DFT results

GGA-PBEsol run on PbCdSnS3 in P3m1, No. 156, (0001) plane strained biaxially by +0.75% finished: energy relative to the unstrained cell = 0.749 meV/atom, mean in-plane stress, positive in tension = 0.693 GPa
PET-OMat-S (machine-learned potential) run on ordered KNaS0.5Se0.5 in P4mm, No. 99 finished: formation energy = -1.09 eV per atom
optB88-vdW run on Mg2Pd2Sn in Immm, No. 71 finished: volume = 19.6 Å³ per atom
r²SCAN run on MgCd2S3 in P-3m1, +1.5% biaxial strain in the (0001) plane finished: volume = 19.8 Å³ per atom
GGA-PBEsol run on CaZn2O3 in P6_3mc, No. 186 (remark: doubtful) finished: mean electronic relative permittivity = 4.431, mean lattice thermal conductivity at 300 K = 11.22 W/(m K), lattice thermal conductivity across the c axis at 300 K = 13.12 W/(m K), lattice thermal conductivity along the c axis at 300 K = 7.439 W/(m K), mean lattice thermal conductivity at 300 K with a single isotope of each element = 11.63 W/(m K), long-wavelength refractive index (mean over directions) = 2.105
r²SCAN run on B2AlInPAs3 in Cm, No. 8 (remark: doubtful) finished: mean electron effective mass = 0.27 electron masses
HSE run on NbRuSi2 in P4/nmm, No. 129 finished: calculated band gap = 0.00 eV
LDA run on SrCaMgGa in F-43m, No. 216 finished: density of states within about 0.2 eV of the Fermi level = 0.626 states/eV per atom, mean Fermi velocity = 4.899 10⁵ m/s
RS-DDH run on Li2GeF6 in P-31m, No. 162, fixed Li2PbF6 cell finished: calculated smallest direct gap = 11.45 eV
r²SCAN run on Hg3Al3Sb3SO2 in Cm, No. 8 finished: mean distance from the Hg site to its 4 nearest neighbours = 2.797 Å
PET-OMAD-S (machine-learned potential) run on Rb2PdH6 in Fm-3m, No. 225 finished: volume = 16.8 Å³ per atom
PBE0 run on Cd3Ga3Sb3SeS2 in Cm finished: calculated smallest direct gap = 1.553 eV
GGA-PBEsol run on LiC2O2 in C2/m, No. 12, (010) plane strained biaxially by +1% finished: lowest optical phonon at the zone centre (negative if imaginary) = 86.87 cm⁻¹
HSE run on MgTiAu4 in Cmmm, No. 65 finished: calculated band gap = 0.00 eV
GGA-PBEsol run on CaZnAgIn in F-43m, No. 216 finished: elastic constant C44 = 34.93 GPa, Poisson's ratio (Hill average) = 0.326, longitudinal speed of sound in a polycrystal = 3.659 km/s, transverse speed of sound in a polycrystal = 1.859 km/s, elastic Debye temperature = 227.6 K
r2SCAN+D3(BJ) run on ordered Zr0.5Ti0.5S3 in Pm, No. 6 finished: formation energy = -1.37 eV per atom